Simulation summary

Formula; System; Theory; Remark; Result
hydroxylated m-HfO₂(001) with 7.6 bridging OH per nm²; "reaction O-H* + (O)2Zr(C5H5)(NMe2)* → (O)3Zr(C5H5)* + HNMe2 (later ligand exchange; following O-H* + ZrCp(NMe2)3 → O-Zr(C5H5)(NMe2)2* + HNMe2 and then O-H* + O-Zr(C5H5)(NMe2)2* → (O)2Zr(C5H5)(NMe2)* + HNMe2; the grafted Zr is bonded to three O of the surface), cell area 1.06 nm²"; RPBE//r2SCAN+rVV10; "r2SCAN+rVV10 missed its lab check on barriers; a higher saddle may lie on the way"; "Ea 0.51 eV; back-reaction barrier from the surface-bound products 0.43 eV"
otherwise clean Si(001) 2×1; "reaction AlCl2* → AlCl* + Cl* (decomposition of an adsorbed fragment; the group's Cl moves to a surface Si atom that is three or more bonds from its site) at neighbouring atoms of two dimers in one row (Si-AlCl2 and Si-Cl), cell area 2.36 nm²"; r2SCAN+rVV10; "this method missed its lab check on barriers; a higher saddle may lie on the way; the surface rearranged as it relaxed"; "Ea 0.12 eV; reverse activation barrier Ea,r 0.08 eV; overall activation energy (maximum energy increase from any state to any later state) 0.40 eV"
hydroxylated bixbyite In₂O₃(111) (3.4 bridging OH nm⁻²); reaction O-H* + SnBr4 → O-SnBr3* + HBr (first ligand exchange), 1.78 nm² supercell; RPBE//r2SCAN+rVV10; "r2SCAN+rVV10 missed its lab check on barriers; a lower path may exist; the saddle may be that of another motion"; "Ea from an intermediate 1.46 eV; energy of the transition state above the separated reactants 1.08 eV; Eb,rev from an intermediate state 0.42 eV; max(Ej − Ei) over all states i and later states j of the reaction path, including the desorbed state 1.52 eV"
hydrogen-covered GaN(0001); "reaction GeH4(g) + H* → GeH3* + H2(g) (exchange with a surface group; the molecule's H atom bonds to the surface group's H atom, and the rest of the molecule stays on the surface) at a surface Ga atom, three-quarters of the surface atoms H-terminated, A = 1.05 nm² per cell"; RPBE//r2SCAN+rVV10; not checked against measurements; "Ea from the adsorbed state 1.08 eV; energy of the transition state above the separated reactants 1.02 eV; reverse barrier height with respect to the products in their adsorbed state 0.80 eV"
a-Si₃N₄ (NH₂ areal density = 4.3 nm⁻², NH areal density = 4.3 nm⁻²); "etch step (*N)SiF3 + HF(g) → *NH + SiF4(g) (HF breaking the last Si-N back bond, with a neighbouring group of the surface as the proton's relay; once the site has reacted with 2 HF), initial d(Si-F) = 1.58, 1.58, 1.58 Å and d(Si-N) = 1.67 Å at the reacting Si, 1.67 Å bond broken, cell area 1.16 nm²"; r2SCAN+rVV10; "this method missed its lab check on barriers; a higher saddle may lie on the way; its edge-sharing tetrahedra may be unusually reactive; one patch of a glass that a learned potential made; one site of one small amorphous model; the surface is metastable, as it has a lower form"; "Ea from an intermediate 2.58 eV; ΔETS vs. isolated reactants 1.54 eV"
amorphous SiO₂ with 4.1×10¹⁴ OH/cm²; "reaction O-H* + O-TiI3* → (O)2TiI2* + HI (later ligand exchange; following O-H* + TiI4 → O-TiI3* + HI; the grafted Ti is bonded to one O and one OH of the surface), 1.45 nm² supercell"; RPBE//r2SCAN+rVV10; "r2SCAN+rVV10 missed its lab check on barriers; one patch of a glass that a learned potential made"; "Ea 0.36 eV; reverse barrier height with respect to the products in their adsorbed state 0.45 eV"
4H-SiC(0001), with one H on each top Si atom; etch step (*C)3Si• + CH2F2(g) → (*C)3SiF + CH2F(g) (the dangling bond taking F from CH2F2), 0.98 nm² cell; rev-vdW-DF2//r2SCAN+rVV10; "r2SCAN+rVV10 missed its lab check on barriers; on the hexagonally stacked one of this polytype's two terraces; semilocal DFT tends to lower or remove radicals' barriers"; "Ea (from the adsorbed state) 0.63 eV; ΔETS vs. isolated reactants 0.49 eV; energy barrier for the back reaction from the adsorbed product complex 1.87 eV; max(E_later − E_earlier) over all pairs of states on the reaction pathway, desorption included 0.63 eV"
5-coordinated surface site of ScF₃ (100); ligand transfer F* + GeCl4 → Cl* + GeFCl3, which hands Cl to a top Sc atom (originally bonded to 5 F), 1.62 nm² supercell; r2SCAN+rVV10; this method missed its lab check on barriers; "Ea from the adsorbed state 0.55 eV; ΔETS (relative to the separated reactants) -0.30 eV; energy barrier of the back reaction from the adsorbed products 0.22 eV; largest cumulative energy rise from any state to a later one on the reaction and desorption pathway 0.96 eV"